{"compound": "D0a AlCu₃", "method": "DFT (PBE)", "lattice parameter along the a axis [Å]": 4.237, "cell length b [Å]": 5.207, "length of lattice vector c [Å]": 4.523}
{"compound": "Ga₂NAs", "space_group": "No. 156", "system": "carbon atom occupying a nitrogen lattice site (CN), 11.1% C doping", "method": "DFT (PBE)", "lattice parameter along the a axis [Å]": 3.605, "length of lattice vector c [Å]": 6.153, "average bond length at the dopant site (4 nearest neighbors) [Å]": 2.070, "change in cell volume per atom [%]": -0.479}
{"compound": "Cs5ClBr4", "space_group": "I4/m", "method": "DFT (PBEsol)", "lattice parameter along the a axis [Å]": 11.28, "length of lattice vector c [Å]": 7.147, "mass density [g/cm³]": 3.721, "mean nearest-neighbour (NN) spacing [Å]": 3.520, "shortest interatomic distance d_min [Å]": 3.480}
{"compound": "ThSi2", "space_group": "I41/amd", "system": "La substituting for Th, 25% La", "method": "DFT (r2SCAN)", "lattice parameter along the a axis [Å]": 4.188, "length of lattice vector c [Å]": 14.23, "average bond length at the dopant site (12 nearest neighbors) [Å]": 3.192, "change in cell volume per atom [%]": 1.270}